Within r²SCAN+SOC, ordered In<sub>2.5</sub>Ga<sub>0.5</sub>Cl<sub>4</sub> (space group F-43m) is found to have a r2SCAN-calculated gap including spin-orbit effects of 3.11 eV.
Within r²SCAN+SOC, Ba<sub>3</sub>As<sub>4</sub> (space group Fdd2) is found to have a r2SCAN-calculated gap including spin-orbit effects of 0.62 eV.
SrSnB12 (space group Fm-3m) was studied in r²SCAN+SOC, where its r2SCAN-calculated gap including spin-orbit effects equals 0.53 eV.
LiAuThTe<sub>3</sub> (space group Cmcm) was studied in r²SCAN+SOC, where its r2SCAN-calculated gap including spin-orbit effects equals 0.74 eV.
Within r²SCAN+SOC, Ra<sub>3</sub>HfSn<sub>2</sub>O<sub>9</sub> (space group P-3m1) is found to have a r2SCAN-calculated gap including spin-orbit effects of 2.93 eV.
fluorite-type PbF<sub>2</sub> was studied in r²SCAN+SOC, where its r2SCAN-calculated gap including spin-orbit effects equals 4.52 eV. Experimentally, it has a band gap of 5.0 eV (CaF2 type, approximate).
C<sub>14</sub>H<sub>8</sub>Cl<sub>2</sub>N<sub>4</sub> (space group P2<sub>1</sub>/c) was studied in r²SCAN+SOC, where its r2SCAN-calculated gap including spin-orbit effects equals 1.71 eV.
ordered CdBr<sub>1.5</sub>Cl<sub>0.5</sub> (space group Pm) was studied in r²SCAN+SOC, where its r2SCAN-calculated gap including spin-orbit effects equals 3.39 eV.